Within RPBE//r2SCAN+rVV10, the reaction Ge-H* + Si2Cl6 → Ge-Cl* + SiH(SiCl3)Cl2 (ligand's swap with surface hydrogen; SiCl3 = trichlorosilyl) on Ge(100) (2×1) surface with two H per dimer, one on each dimer atom (1.28 nm² cell) (remark: not checked against measurements) is found to have an activation barrier (from the adsorbed state) of 1.31 eV, a transition-state energy (relative to the separated reactants) of 1.93 eV, a reverse barrier (from the adsorbed products) of 1.09 eV and an overall barrier (largest rise from any state to a later one, desorption included) of 1.93 eV. wet-chemical oxidation of the Si-Si bond in the SiGe model cluster SiF3-Si(SiH3)2GeH3 by aqueous HO2⁻ (3 further explicit waters, etchant at 1 mol/L, multistep oxidation) was studied in LC-ωPBE-D3(BJ)/SMD//B3LYP-D4 (remark: this method missed its lab check), where its Gibbs energy barrier at 25 °C (largest rise from the reactants or any minimum reached first) equals 57.5 kJ/mol and its log10 of the Eyring rate per bond in s⁻¹ (25 °C, 1 mol/L of etchant) equals 2.7. an extra In atom in amorphous WO3 (charge +3, mean over cells) was studied in PBEsol on r2SCAN geometries (remark: not checked against measurements; a learned potential made the glass; may be too low, as a lower state was found), where its barrier to migrate 10 Å from its lowest site equals 2.22 eV. Within r2SCAN+rVV10, the etch step Cl2(g) → Cl (held as an anion, near the surface but with no covalent bond to it) + Cl (on the site's own Si and its neighbour Ge), with the surface's Si-Ge parted (the first reaction of Cl2 near the Si-Ge back bond of (*Ge)2(*GeCl)SiCl; Ge in place of three of the site's Si neighbours) on silicon (100) surface in the 2×1 reconstruction with one chlorine atom at each end of every dimer (1.18 nm² cell) (remark: so low a frequency is only rough) is found to have a lower bound on the transition state's imaginary frequency of 80 cm-1.